PBE+D3(BJ) predicts that hexagonal Hf1 Mo1 S4 in P-6m2 has a volume of 19 Å³ per atom.
PBEsol gives paraelectric LiNbO3 an energy relative to the C2/m structure of -23.01 meV/atom.
SevenNet-0 (machine-learned potential) predicts that tetragonal Br1 I1 K6 O2 in P4/mmm has a lowest optical phonon at the zone centre (negative if imaginary) of 38.54 cm⁻¹.
HSE06@PBE predicts that rhombohedral Li1 O6 Rb1 Ta2 in R32 (in the KLiTa2O6 lattice) has a calculated band gap of 4.3 eV.